Computed values

formula & system & method & remark & excess migration barrier over bulk for the easiest direction [eV] & migration barrier in the easiest direction minus the bulk's, plus the segregation energy [eV] \\
\hline
diffusion of the pair of substitutional Cl and a vacancy on Cu sites along the (112)[1-10] symmetric tilt grain boundary in θ-CuAl2 & - & r²SCAN & not checked against measurements; a path might leave an antisite behind; the defect's lowest form includes an antisite, and might come apart; a lower path may exist & 1.18 & -0.14 \\
diffusion of the B interstitial or interstitialcy along the Σ9 (221)[1-10] symmetric tilt grain boundary in diamond-cubic Si & q = 0 e & HSE & not checked against measurements; a filled level lies in the conduction band, so the defect's own charge may not be the cell's & 1.06 & -0.15 \\
(10-13) twin-boundary diffusion of interstitial Cu in WC-type TaN & - & RPBE & not checked against measurements; a path might leave an antisite behind & -2.39 & -7.65 \\
diffusion of the pair of substitutional P and a vacancy on Ni sites along the (110) twin boundary in MnP-type NiSi & - & RPBE & not checked against measurements; a path might leave an antisite behind; the defect's lowest form includes an antisite, and might come apart & -0.26 & -1.03 \\